Calculated properties

We ran HSE06 with spin-orbit coupling where it matters, averaged at 300 K, over all directions on In5As3Se3 in Cm (carriers: holes) and found that its average effective mass of holes with the HSE06 hybrid functional is 0.39 mₑ.
We ran HSE06 with spin-orbit coupling where it matters, averaged at 300 K, over all directions on Cd₂P₃Cl in C2/c and found that its average effective mass of holes with the HSE06 hybrid functional is 0.56 mₑ.
We ran HSE06 with spin-orbit coupling where it matters, averaged at 300 K, over all directions on Ga7AlAs8 in F-43m and found that its average effective mass of holes with the HSE06 hybrid functional is 0.40 mₑ.
When Cu₂HgSiTe₂Se₂ in C2 is calculated with HSE06 with spin-orbit coupling where it matters, averaged at 300 K, over all directions, the average effective mass of holes with the HSE06 hybrid functional is 0.33 mₑ.
When ZnIn₂SnO₆ in R3 is calculated with HSE06 with spin-orbit coupling where it matters, averaged at 300 K, over all directions, the average effective mass of holes with the HSE06 hybrid functional is 4.08 mₑ.
When monoclinic HfO₂ is calculated with HSE06 with spin-orbit coupling where it matters, averaged at 300 K, over all directions, the average effective mass of holes with the HSE06 hybrid functional is 2.44 mₑ.
We ran HSE06 with spin-orbit coupling where it matters, averaged at 300 K, over all directions on PrLuSe₃ in Cmcm (remark: without spin-orbit coupling) and found that its average effective mass of holes with the HSE06 hybrid functional is 0.56 mₑ.
We ran HSE06 with spin-orbit coupling where it matters, averaged at 300 K, over all directions on CaZn₂N₂ in P-3m1 and found that its average effective mass of holes with the HSE06 hybrid functional is 0.72 mₑ.
We ran HSE06 with spin-orbit coupling where it matters, averaged at 300 K, over all directions on Ba2PbUO6 in Fm-3m and found that its average effective mass of holes with the HSE06 hybrid functional is 2.45 mₑ.
When Al₂₇BiP₂₆ in F-43m (carriers: holes) is calculated with HSE06 with spin-orbit coupling where it matters, averaged at 300 K, over all directions, the average effective mass of holes with the HSE06 hybrid functional is 0.71 mₑ.
We ran HSE06 with spin-orbit coupling where it matters, averaged at 300 K, over all directions on Ga₄SnSb₂Se in I-42m and found that its average effective mass of holes with the HSE06 hybrid functional is 0.36 mₑ.
When Sc₃InS₆ in Fdd2 (carriers: holes) is calculated with HSE06 with spin-orbit coupling where it matters, averaged at 300 K, over all directions, the average effective mass of holes with the HSE06 hybrid functional is 0.86 mₑ.
We ran HSE06 with spin-orbit coupling where it matters, averaged at 300 K, over all directions on chalcopyrite CdSiAs2 in I-42d and found that its average effective mass of holes with the HSE06 hybrid functional is 0.30 mₑ.
When In₂AlSb₃ in I-4m2 is calculated with HSE06 with spin-orbit coupling where it matters, averaged at 300 K, over all directions, the average effective mass of holes with the HSE06 hybrid functional is 0.28 mₑ.
When Ag₂ZnGeTe₄ in I-4 is calculated with HSE06 with spin-orbit coupling where it matters, averaged at 300 K, over all directions, the average effective mass of holes with the HSE06 hybrid functional is 0.34 mₑ.
When GaAl4Sb5 in Imm2 is calculated with HSE06 with spin-orbit coupling where it matters, averaged at 300 K, over all directions, the average effective mass of holes with the HSE06 hybrid functional is 0.36 mₑ.
When Ag₃Ge₅P₆ in I-43m is calculated with HSE06 with spin-orbit coupling where it matters, averaged at 300 K, over all directions, the average effective mass of holes with the HSE06 hybrid functional is 0.67 mₑ.
We ran HSE06 with spin-orbit coupling where it matters, averaged at 300 K, over all directions on In₂AlP₃ in Cc (carriers: holes) and found that its average effective mass of holes with the HSE06 hybrid functional is 0.61 mₑ.
We ran HSE06 with spin-orbit coupling where it matters, averaged at 300 K, over all directions on HgCd₂Se₂S in Cmc2₁ and found that its average effective mass of holes with the HSE06 hybrid functional is 0.86 mₑ.
When Ba2MgAsP in C2/m (carriers: holes) is calculated with HSE06 with spin-orbit coupling where it matters, averaged at 300 K, over all directions, the average effective mass of holes with the HSE06 hybrid functional is 0.54 mₑ.
We ran HSE06 with spin-orbit coupling where it matters, averaged at 300 K, over all directions on MgCd₂Se₂S in Cmc2₁ and found that its average effective mass of holes with the HSE06 hybrid functional is 1.27 mₑ.
When Y₂Se₃ in Fddd is calculated with HSE06 with spin-orbit coupling where it matters, averaged at 300 K, over all directions, the average effective mass of holes with the HSE06 hybrid functional is 0.71 mₑ.
When Cu₂CdGeSe₂S₂ in C2 is calculated with HSE06 with spin-orbit coupling where it matters, averaged at 300 K, over all directions, the average effective mass of holes with the HSE06 hybrid functional is 0.67 mₑ.
When bytízite (Cu₃SbSe₃) is calculated with HSE06 with spin-orbit coupling where it matters, averaged at 300 K, over all directions, the average effective mass of holes with the HSE06 hybrid functional is 0.59 mₑ.